Computed values

Formula & Symmetry & System & Functional & Remark & Harmonic wavenumber [cm-1] \\
\hline
quartz (SiO$_{2}$) & P3$_{2}$21, #154 & point defect $\mathrm{C_{Si}}$, charge 0, C2 symmetry, local vibrational mode: the highest of 6, in a phonon gap & PBEsol at r2SCAN's lattice & its lab check passed, but had no case like this & 1013 \\
otherwise hydrogen-terminated Si(110) surface & - & band of the Si-H stretch of SiH bonded to three Si (one mode per cell) at the reacting site after the step SiH4(g) → SiH3* + H* (at two bonded surface atoms (bare Si and bare Si)), 1.3 nm² supercell & PBEsol & the product may have lower forms & 2077 \\